First-principles data

PO(ads) on CoSi$_2$(111) with Si termination by rev-vdW-DF2 → minimum bond length from adsorbed-species oxygen to surface silicon 1.74 Å, minimum bond length from adsorbed-species phosphorus to surface cobalt 2.25 Å, minimum bond length from adsorbed-species phosphorus to surface silicon 2.48 Å, intramolecular O–P bond length of the adsorbed species 1.67 Å
H$_2$O on tetragonal MoSi$_2$(112) with Si termination by rev-vdW-DF2 → minimum bond length from adsorbed-species oxygen to surface silicon 2.12 Å, intramolecular O–H bond length of the adsorbed species 0.98 Å